With rev-vdW-DF2//r2SCAN+rVV10, we obtain for the reaction 1/2 S2(g) → S(surface) on initially bare Mo(211), after adsorbing 1.0 S per nm² (0.97 nm² cell) (remark: r2SCAN+rVV10 missed its lab check; r2SCAN+rVV10's magnetism here may be an artefact) an average reaction energy from zero to this coverage of -3.53 eV.
Calculations on the reaction O(surface) + 2 HCl(g) → 2 Cl(surface) + H2O(g) on SrO-terminated tetragonal SrTiO3(001), initially bare, with 2.5 O per nm² each replaced by 2 Cl (periodic surface cell, 1.21 nm² in area) with HSE06//r2SCAN+rVV10 (remark: not checked against measurements; a rebuilt layer, which a real surface needn't reach) yield an average reaction energy from zero to this coverage of -3.07 eV and a mean differential reaction energy over the coverage step from 0.8 per nm² to this coverage of -2.82 eV.
With RPBE//r2SCAN+rVV10, we obtain for the reaction 1/2 O2(g) → O(surface) on originally adsorbate-free diamond(100) with rows of non-buckled dimers in 2×1 order, with 7.9 O nm⁻² added by adsorption (periodic surface cell, 1.01 nm² in area) (remark: r2SCAN+rVV10 missed its lab check on metals; a rebuilt layer, which a real surface needn't reach; r2SCAN+rVV10's magnetism here may be an artefact) a mean differential reaction energy over the coverage step from 4.0 per nm² to this coverage of -2.51 eV.
Calculations on the reaction N(surface) + 3/2 Br2(g) → 3 Br(surface) + 1/2 N2(g) on initially bare β-Si3N4(10-10), after replacing 4.5 N per nm² by 3 Br each (1.32 nm² cell) with r2SCAN+rVV10 (remark: not checked against measurements; a rebuilt layer, which a real surface needn't reach) yield an average reaction energy from zero to this coverage of -4.30 eV.
With r2SCAN+rVV10, we obtain for the reaction 1/2 H2(g) → H(surface) on Si(111) terminated with 1 ML H (one per top Si atom) and carrying an extra 6.9 H/nm² (periodic surface cell, 1.15 nm² in area) (remark: this method missed its lab check on metals; a rebuilt layer, which a real surface needn't reach) a mean differential reaction energy over the coverage step from 5.2 per nm² to this coverage of 0.20 eV.
With rev-vdW-DF2//r2SCAN+rVV10, we obtain for the reaction HCl(g) → Cl(surface) + 1/2 H2(g) on Cl-covered AlN(10-10) at a coverage of 13.0 Cl atoms/nm², starting from the clean surface (periodic surface cell, 0.93 nm² in area) (remark: not checked against measurements; a rebuilt layer, which a real surface needn't reach) an average reaction energy from zero to this coverage of -0.42 eV.
With RPBE//r2SCAN+rVV10, we obtain for the reaction Cl(surface) + 1/2 F2(g) → F(surface) + 1/2 Cl2(g) on germanium (100)-(2×1) with a single chlorine on each dimer atom, after 3.1 Cl per nm² are replaced by fluorine (periodic surface cell, 1.28 nm² in area) (remark: r2SCAN+rVV10 missed its lab check on metals) an average reaction energy from zero to this coverage of -1.55 eV.
Calculations on the reaction Cl(g) → Cl(surface) on Cl-covered buckled-dimer Si0.5Ge0.5(100)-p(2×2) (9.8 Cl per nm², starting from the bare surface) (periodic surface cell, 1.23 nm² in area) with rev-vdW-DF2//r2SCAN+rVV10 (remark: r2SCAN+rVV10 missed its lab check on metals; a rebuilt layer, which a real surface needn't reach; one random arrangement of the alloy) yield an average reaction energy from zero to this coverage of -3.46 eV.
With RPBE//r2SCAN+rVV10, we obtain for the reaction HBr(g) → Br(surface) + 1/2 H2(g) on Rh(100) surface carrying 0.9 adsorbed bromine atoms per nm², with no termination before adsorption (periodic surface cell, 1.15 nm² in area) (remark: r2SCAN+rVV10 missed its lab check) an average reaction energy from zero to this coverage of -1.40 eV.
Calculations on the reaction OH(surface) + HBr(g) → Br(surface) + H2O(g) on hydroxylated monoclinic ZrO2(001), with 7.5 bridging OH per nm², after replacing 1.9 OH per nm² by Br (1.07 nm² cell) with (RPA+rSE)@PBEsol//r2SCAN+rVV10 (remark: not checked against measurements; rSE may overbind here) yield an average reaction energy from zero to this coverage of 0.06 eV.
With rev-vdW-DF2//r2SCAN+rVV10, we obtain for the reaction S(g) → S(surface) on Ir(100) surface carrying 6.8 adsorbed sulfur atoms per nm², with no termination before adsorption (periodic surface cell, 1.18 nm² in area) (remark: r2SCAN+rVV10 missed its lab check) an average reaction energy from zero to this coverage of -5.79 eV.
Calculations on the reaction N(g) → N(surface) on N-covered InP(110) at a coverage of 4.1 N atoms/nm², starting from the clean surface (periodic surface cell, 1.47 nm² in area) with HSE06//r2SCAN+rVV10 (remark: r2SCAN+rVV10 missed its lab check on metals; a rebuilt layer, which a real surface needn't reach) yield an average reaction energy from zero to this coverage of -4.60 eV.
With r2SCAN+rVV10, we obtain for the reaction Cl(g) → Cl(surface) on 4H polytype SiC(11-20), adsorbed Cl coverage 7.5 nm⁻² on the initially clean surface (periodic surface cell, 1.07 nm² in area) (remark: this method missed its lab check on metals) an average reaction energy from zero to this coverage of -3.73 eV.
Calculations on the reaction 1/2 Cl2(g) → Cl(surface) on Ta(110) surface carrying 4.3 adsorbed chlorine atoms per nm², with no termination before adsorption (periodic surface cell, 0.92 nm² in area) with r2SCAN+rVV10 (remark: this method missed its lab check) yield an average reaction energy from zero to this coverage of -3.72 eV and a mean differential reaction energy over the coverage step from 3.3 per nm² to this coverage of -3.47 eV.
With rev-vdW-DF2//r2SCAN+rVV10, we obtain for the reaction H2O(g) → O(surface) + H2(g) on Ag(100) surface carrying 3.0 adsorbed oxygen atoms per nm², with no termination before adsorption (periodic surface cell, 1.33 nm² in area) (remark: r2SCAN+rVV10 missed its lab check) an average reaction energy from zero to this coverage of 1.60 eV.
With (RPA+rSE)@PBEsol//r2SCAN+rVV10, we obtain for the reaction 1/2 Cl2(g) → Cl(surface) on Cl-covered GaN(10-10) at a coverage of 6.1 Cl atoms/nm², starting from the clean surface (periodic surface cell, 0.99 nm² in area) (remark: not checked against measurements; a rebuilt layer, which a real surface needn't reach) an average reaction energy from zero to this coverage of -1.48 eV.
Calculations on the reaction HCl(g) → HCl(surface, split or whole) on OH-terminated MgO(111) (initial bridging hydroxyl density 13.1 nm⁻²) with HCl adsorbed at a coverage of 1.1 nm⁻² (periodic surface cell, 0.92 nm² in area) with r2SCAN+rVV10 (remark: not checked against measurements) yield an average reaction energy from zero to this coverage of -1.10 eV.
With rev-vdW-DF2//r2SCAN+rVV10, we obtain for the reaction HI(g) → I(surface) + 1/2 H2(g) on W(110) surface carrying 4.7 adsorbed iodine atoms per nm², with no termination before adsorption (periodic surface cell, 0.85 nm² in area) (remark: r2SCAN+rVV10 missed its lab check) an average reaction energy from zero to this coverage of -2.47 eV.
With rev-vdW-DF2//r2SCAN+rVV10, we obtain for the reaction N(surface) + O2(g) → 2 O(surface) + 1/2 N2(g) on cubic TaN(100) from a bare start, with 7.8 N per nm² substituted, each by 2 O (periodic surface cell, 0.77 nm² in area) (remark: not checked against measurements; a rebuilt layer, which a real surface needn't reach; r2SCAN+rVV10's magnetism here may be an artefact; the slab may be too thin; the starting surface has a lower form) an average reaction energy from zero to this coverage of -6.52 eV.
Calculations on the reaction HF(g) → F(surface) + 1/2 H2(g) on F-covered HfN(100) at a coverage of 4.9 F atoms/nm², starting from the clean surface (periodic surface cell, 0.81 nm² in area) with rev-vdW-DF2//r2SCAN+rVV10 (remark: not checked against measurements; r2SCAN+rVV10's magnetism here may be an artefact) yield an average reaction energy from zero to this coverage of -2.39 eV.
With rev-vdW-DF2//r2SCAN+rVV10, we obtain for the reaction HF(g) → HF(surface, split or whole) on rearranged form of fluorinated α-Al2O3(1-102), with terminal F and bridging F, after adsorbing 1.6 HF per nm² (periodic surface cell, 1.22 nm² in area) (remark: not checked against measurements; a rebuilt layer, which a real surface needn't reach) an average reaction energy from zero to this coverage of -1.42 eV and a mean differential reaction energy over the coverage step from 0.8 per nm² to this coverage of -2.10 eV.
With RPBE//r2SCAN+rVV10, we obtain for the reaction HF(g) → F(surface) + 1/2 H2(g) on initially bare GaAs(110), after adsorbing 22.2 F per nm² (1.35 nm² cell) (remark: r2SCAN+rVV10 missed its lab check on metals; a rebuilt layer, which a real surface needn't reach) an average reaction energy from zero to this coverage of -0.22 eV.
With rev-vdW-DF2//r2SCAN+rVV10, we obtain for the reaction H(g) → H(surface) on initially bare Ru(10-10), after adsorbing 8.7 H per nm² (0.92 nm² cell) (remark: r2SCAN+rVV10 missed its lab check; its electronic state is in doubt; r2SCAN+rVV10's magnetism here may be an artefact) an average reaction energy from zero to this coverage of -3.01 eV.
With r2SCAN+rVV10, we obtain for the reaction H2O(g) → O(surface) + H2(g) on C54-type TiSi2(001), clean and reconstructed, after O adsorption at 5.1 nm⁻² (periodic surface cell, 1.57 nm² in area) (remark: not checked against measurements; a rebuilt layer, which a real surface needn't reach) an average reaction energy from zero to this coverage of -1.74 eV.
Calculations on the reaction O(surface) + 2 HBr(g) → 2 Br(surface) + H2O(g) on TiO2 (anatase) (001) surface, clean before treatment, with O loss of 3.1 atoms/nm² compensated by 2 Br per lost O (periodic surface cell, 1.28 nm² in area) with HSE06//r2SCAN+rVV10 (remark: not checked against measurements; a rebuilt layer, which a real surface needn't reach; the starting surface has a lower form) yield a mean differential reaction energy over the coverage step from 1.6 per nm² to this coverage of -0.59 eV.
With rev-vdW-DF2//r2SCAN+rVV10, we obtain for the reaction H2O(g) → O(surface) + H2(g) on O-covered ZrN(100) at a coverage of 28.6 O atoms/nm², starting from the clean surface (periodic surface cell, 0.84 nm² in area) (remark: not checked against measurements; a rebuilt layer, which a real surface needn't reach; the slab may be too thin) an average reaction energy from zero to this coverage of -0.75 eV.
With RPBE//r2SCAN+rVV10, we obtain for the reaction 1/2 N2(g) → N(surface) on initially bare Al(100), after adsorbing 6.3 N per nm² (1.27 nm² cell) (remark: r2SCAN+rVV10 missed its lab check; a rebuilt layer, which a real surface needn't reach) an average reaction energy from zero to this coverage of -1.33 eV and a mean differential reaction energy over the coverage step from 3.1 per nm² to this coverage of -1.59 eV.
With rev-vdW-DF2//r2SCAN+rVV10, we obtain for the reaction O(surface) + 2 HF(g) → 2 F(surface) + H2O(g) on initially bare rutile GeO2(110), after replacing 0.9 O per nm² by 2 F each (1.07 nm² cell) (remark: not checked against measurements; sensitive to the slab's thickness) an average reaction energy from zero to this coverage of -1.34 eV.
With HSE06//r2SCAN+rVV10, we obtain for the reaction OH(surface) + 1/2 Br2(g) → Br(surface) + 1/2 O2(g) + 1/2 H2(g) on (110) face of hydroxylated rutile SnO2 (terminal OH: 4.7 nm⁻², bridging OH: 4.7 nm⁻²) with 9.3 OH nm⁻² replaced by Br (periodic surface cell, 1.29 nm² in area) (remark: not checked against measurements; its electronic state is in doubt; sensitive to the slab's thickness) an average reaction energy from zero to this coverage of 2.25 eV.
Calculations on the reaction HF(g) → HF(surface, split or whole) on fluorinated monoclinic HfO2(001) carrying 7.6 μ-F per nm², after 5.7 HF per nm² have adsorbed (periodic surface cell, 1.05 nm² in area) with r2SCAN+rVV10 (remark: not checked against measurements; a rebuilt layer, which a real surface needn't reach; the starting surface has a lower form) yield an average reaction energy from zero to this coverage of -1.60 eV and a mean differential reaction energy over the coverage step from 3.8 per nm² to this coverage of -1.33 eV.
Calculations on the reaction H2S(g) → S(surface) + H2(g) on Nb(110) surface carrying 4.3 adsorbed sulfur atoms per nm², with no termination before adsorption (periodic surface cell, 0.92 nm² in area) with r2SCAN+rVV10 (remark: this method missed its lab check) yield an average reaction energy from zero to this coverage of -3.61 eV.
With rev-vdW-DF2//r2SCAN+rVV10, we obtain for the reaction O(surface) + 2 HCl(g) → 2 Cl(surface) + H2O(g) on initially clean (111) surface of Cu2O after 4.8 O per nm² have each been replaced by 2 Cl (periodic surface cell, 1.24 nm² in area) (remark: not checked against measurements; a rebuilt layer, which a real surface needn't reach) an average reaction energy from zero to this coverage of -2.15 eV and a mean differential reaction energy over the coverage step from 2.4 per nm² to this coverage of -1.81 eV.